Calculated properties

compound, symmetry, case, theory, remark, result
reaction Al(CH3)2Cl* → Al(CH3)Cl* + CH3* on Al-terminated γ-TiAl(110) precovered with 17.5 F per nm², -, slab cell with a surface area of 1.37 nm², rev-vdW-DF2, "this method missed its lab check on clean surfaces' barriers; the layer has a lower arrangement that the search missed; the barrier may be too high, as the path starts above the reactants' lowest state; the surface itself rearranges; the search may have missed a lower arrangement of the layer; may include a further rebuilding of the surface; any barrier to entering the layer is left out; DFT didn't follow the whole path", transition-state energy relative to the gas-phase reactant -0.11 eV
"hydroxylated monoclinic HfO2(-111), with 2.3 terminal OH and 2.3 bridging OH per nm²", -, "Cl atom (in Cl3Ge; bonded to Ge, and to Hf of the surface; one of 2 alike) of reacted GeCl4 (split into Cl3Ge (on Hf and O) and Cl (on Hf)), coverage 0.76 per nm²", HSE06 ΔSCF on r²SCAN+rVV10 geometries, not checked against measurements; other products may be lower, Cl 2p3/2 binding energy minus that of Cl bonded to Ge in gaseous GeCl4 -2.78 eV
dissociative electron attachment to gas-phase BBr3(THF) yielding BBr3⁻ and tetrahydrofuran, -, thf: tetrahydrofuran, CCSD(T)//ωB97X-D3(BJ), not checked against measurements, "Eth (thermochemical, 0 K) -0.02 eV"
gaseous Mg(O2CH)2, -, name: bis(formato)magnesium, G0W0@ωB97X-D3(BJ)//ωB97X-D3(BJ), not checked against measurements, "EB of occupied level 8 (numbered from the HOMO, degenerate levels grouped) 31.0 eV; EB of occupied level 9 (numbered from the HOMO, degenerate levels grouped) 34.0 eV"
"amorphous mixed oxide of indium, gallium and zinc in the atomic proportions 3:2:1", -, "17 O atoms (those within 4 Å of the defect) at an O vacancy holding two H (charge 0; as two H on metals; the missing O was bonded to 3 In and 1 Ga; nearest metals In at 2.1 Å, Ga at 2.2 Å, In at 2.4 Å, In at 2.4 Å and Ga at 3.7 Å)", DFT-r2SCAN, not checked against measurements; a learned potential made the glass, "average O 1s XPS binding-energy shift (initial-state approximation, referenced to the same atoms without the defect) -0.13 eV"
β-Si3N4(0001) covered with OH (6.0 nm⁻²) and NH (6.0 nm⁻²), -, "recoil ejection of H from the surface, single trajectory, H bonded to 1 surface N atom and 0.69 Å lower than the highest atom, given 5.403 eV of kinetic energy along the outward normal, 1.50 nm² supercell, T = 0 K", r²SCAN molecular dynamics, -, force on H at 38.53 fs (positive back toward the surface) 0.02 eV/Å
(2×1)-reconstructed Si(100) carrying one Cl on every dimer atom, -, "etch step (*Si)2(*SiCl)SiCl + Br(g) → Si-Br-Si, with the radical bridging the two atoms whose bond has parted (Br• breaking the Si-Si dimer bond), 1.18 nm² slab cell", r²SCAN+rVV10, this method missed its lab check on barriers; a barrierless path may exist; other bonds change too; semilocal DFT tends to lower or remove radicals' barriers; the path was followed in a higher electronic state; the saddle covers only part of the step, intrinsic activation energy (relative to the adsorbed reactant) 0.14 eV
ZrSiO4 (zirconium(IV) silicate), I41/amd, "N_O-La_Zr associate, energetically preferred configuration in each charge state", DFT-HSE06, the pair may not be bound; the supercell may bias an open shell's anisotropy; not checked against measurements, "(-1/-2) charge transition level above the VBM at -1.5% hydrostatic volume change 2.960 eV; (-1/-2) charge transition level above the VBM at +1.5% hydrostatic volume change 2.884 eV; defect level E(-1/-2) − Ev, (001) biaxial strain of -2% 2.913 eV; defect level E(-1/-2) − Ev, (001) biaxial strain of +2% 2.913 eV; (-1/-2) charge transition level above the VBM at -1% strain under uniaxial stress along [100], most favorable defect orientation 2.934 eV; (-1/-2) charge transition level above the VBM at +1% strain under uniaxial stress along [100], most favorable defect orientation 2.936 eV"
(2×1)-reconstructed Si0.5Ge0.5(001) surface terminated with hydrogen except at the reaction site, -, "band of the umbrella of GeH3 bonded to Si (2 modes per cell) at the reacting site after the step Ge2H6(g) → GeH3* + GeH3* (at the two atoms of one dimer (bare Si and bare Si)), 2.5 nm² per periodic cell", rev-vdW-DF2, not checked against measurements; the product may have lower forms, IR intensity per cell from the dynamic dipole normal to the surface 150 km/mol
one Se atom on free-standing graphene with a six-atom hole (one ring) whose 6 rim atoms are replaced by O, -, where it lands, r²SCAN+rVV10, -, out-of-plane distance from the sheet's midplane 2.11 Å; Bader net charge Q_Se -0.05 e; on-site magnetic moment of Se within the PAW radius 0.00 Bohr magnetons; smallest separation between the guest selenium and any carbon atom of the host sheet 2.05 Å; maximum displacement d_max of any atom in the sheet 0.32 Å; net spin moment 0.00 Bohr magnetons
α-cristobalite SiO2(101) with 4.9 single silanols per nm², -, "reaction O-SnCl* + Sb(SiMe3)3 → O-Sn(Sb(SiMe3)2)* + SiMe3Cl (ligand swap with a co-reactant; following O-H* + SnCl2 → O-SnCl* + HCl; the grafted Sn is bonded to one O and one OH of the surface), 1.63 nm² cell", rev-vdW-DF2//r²SCAN+rVV10, not checked against measurements, activation barrier from the adsorbed state 1.25 eV; saddle-point energy relative to the separated reactants 0.20 eV; reverse barrier from the adsorbed products 0.73 eV
"MoCl5 adsorbed on chlorinated rutile TiO2(110), with 2.6 terminal Cl and 2.6 bridging Cl per nm²", -, "coverage 0.87 per nm², intact", r²SCAN+rVV10, -, "min. d(Mo–Cl), adsorbate Mo to surface Cl 2.56 Å; min. d(Cl–Ti), adsorbate Cl to surface Ti 2.51 Å; largest Δr(Mo–Cl) upon adsorption 0.300 Å"
Si2H6 decomposition (Si2H6* → 2 SiH3*) on Ni/Si-terminated NiSi(111) predosed with 2.6 PF3 per nm², -, slab cell with a surface area of 1.16 nm², harmonic transition-state theory on optB88-vdW//rev-vdW-DF2, "the same calculation in rev-vdW-DF2 missed its lab check on clean surfaces' barriers; the surface itself rearranges; the layer rearranges into a higher form than its reference, and a lower one may exist; any barrier to entering the layer is left out", "common logarithm of the reaction probability per surface collision from the gas phase at 300 °C, layer blocking not included -7.3"
surface reaction CH3CH(ads) + O(ads) → CH2CH(ads) + OH(ads) on Ir(100), -, -, harmonic transition-state theory on r²SCAN+rVV10//rev-vdW-DF2, the same calculation in rev-vdW-DF2 missed its lab check on barriers, "lg(kf/s⁻¹) at 200 °C, site-normalised, unit coverages 4.0; lg(kf/s⁻¹) at 300 °C, site-normalised, unit coverages 5.5; lg(kf/s⁻¹) at 400 °C, site-normalised, unit coverages 6.6; lg(k_rev/s⁻¹) at 300 °C, site-normalised, unit coverages -0.4"
HfO2 on Si(001), -, added Sb atom (bonded to 1 O at 2.02 Å and 2 Si at 2.61 to 2.62 Å; 0.1 Å into the Si from the interface) at a Si dangling bond (backed by two Si and one O) with Sb in place of the Si (charge 0; 0.1 Å into the Si from the interface) in a stack, r²SCAN ΔSCF on HSE06 geometries, atoms' shifts narrowly missed their lab check; one small model of the interface, "difference of the Sb 3d binding energy from that of gaseous SbH3 (the solid's counted from the valence band maximum of Si, and the gas's from the vacuum level) -6.95 eV"
diamond (carbon), -, "H_i-B_C associate, total spin moment of 0 μB in the 0 charge state and 1 μB in the -1 charge state", HISS, the pair isn't bound at some charges; such values missed their lab check, vertical photoionization energy for electron emission from charge state -1 3.13 eV; vertical photoluminescence energy for hole capture at charge -1 2.89 eV
monoclinic (P21/c) Hf0.75Zr0.25O2 with Ti on 6.25% of the cation sites, -, "stress-free, one quasi-random Hf23Zr7Ti2O64 cell", DFT-r2SCAN, not checked against measurements, ε∞ (mean) 4.74
gaseous SnCl(OH)2, -, name: chlorodihydroxotin, binary-encounter-Bethe (BEB) theory on G0W0 levels//ωB97X-D3(BJ), not checked against measurements, electron-impact ionisation rate coefficient for Maxwellian electrons at kT = 2 eV 2.3e-16 m³/s; electron-impact ionisation rate coefficient for Maxwellian electrons at kT = 3 eV 2e-15 m³/s; electron-impact ionisation rate coefficient for Maxwellian electrons at kT = 5 eV 1.4e-14 m³/s; electron-impact ionisation rate coefficient for Maxwellian electrons at kT = 10 eV 7.5e-14 m³/s
Pt (platinum), Fm-3m, "interstitial B at the 60° dislocation with Burgers vector b = 1/2⟨110⟩, 1/2⟨110⟩(111) slip system, dislocation line along ⟨110⟩, one defect every 8.3 Å along the dislocation", r²SCAN on PBEsol geometries, this method missed its lab check in other metals, "Eb to the dislocation, positive if attractive 0.83 eV"
InN (P63mc) with C on 2.78% of the In sites (8.9×10²⁰ cm⁻³), -, "periodic array of neutral dopants, at the undoped r2SCAN lattice, site symmetry m, no spin-orbit coupling", LAK on r²SCAN geometries, the same calculation in HSE06 missed its lab check, "rigid-band blue shift of the absorption edge of the undoped host at the same electron density 1.673 eV; electron optical mass (pristine host, rigid-band model, same carrier concentration) 0.413 mₑ; unscreened intraband plasma energy ħω_p of the dopant-free host with the Fermi level rigidly shifted to the same electron density 1.72 eV"
Ag (metallic silver), Fm-3m, "tensile axis ∥ [111], all other σij = 0", DFT-r2SCAN, -, separation of the neighboring silver atoms pulled apart most under tensile loading to 0% strain 2.903 Å; separation of the neighboring silver atoms pulled apart most under tensile loading to 1% strain 2.920 Å; separation of the neighboring silver atoms pulled apart most under tensile loading to 2.5% strain 2.945 Å; separation of the neighboring silver atoms pulled apart most under tensile loading to 5% strain 2.989 Å; separation of the neighboring silver atoms pulled apart most under tensile loading to 7.5% strain 3.034 Å
H2O2 adsorbed on Cl-precovered Rh(111) with 6.0 Cl atoms per nm², -, slab cell with a surface area of 1.01 nm², r²SCAN+rVV10//rev-vdW-DF2, the same calculation in rev-vdW-DF2 missed its lab check on clean surfaces; an adsorbed state may be short-lived; the slab's lower magnetic state isn't used, adsorption energy ΔE_ads (exothermic negative) -0.84 eV; weakening of adsorption relative to the clean surface (positive if weaker) -0.05 eV
gas-phase TS for protolytic formation of SiHI2NHC(CH3)3 from SiH2I2 and (CH3)3CNH2 with release of H2, -, via the spin-singlet route, ωB97X-D3(BJ), -, length of the breaking Si–H bond 1.81 Å; MBO of the breaking Si–H bond 0.49; length of the breaking H–N bond 1.28 Å; MBO of the breaking H–N bond 0.38; interatomic distance R(Si-N) of the incipient bond 1.83 Å; MBO(Si···N) for the bond being formed 0.86
Σ7(321)[-111] symmetric tilt GB of CsCl-type RuAl with Ti replacing Al, -, 3.0 at/nm² of solute, DFT-r2SCAN, the solute's site lies off the boundary plane, shortest Ti-Ru contact 2.54 Å; shortest Ti-Al contact 2.89 Å; net Bader charge of the Ti solute atom 1.49 e; dilation normal to the GB plane relative to the clean GB 0.06 Å